Calculated properties

We ran r2SCAN-L on LiMnOP (space group Pmma, No. 51) and found that its net moment is 0.00 μB per atom. When LiVS2 (space group C2/m) is calculated with optB88-vdW, the net moment is 0.00 μB per atom.